According to DFT-PBEsol, the point defect In_Pd in Y3Pd2Al7 (space group R-3m) (1/8 substitution) has an electronic density of states near the Fermi level (within about 0.4 eV) of 0.463 states/eV per atom.